Simulation summary

MnCoAlIn (Imma) was studied in DFT (PBE), where its mean distance from In to its 8 nearest neighbours equals 2.667 Å.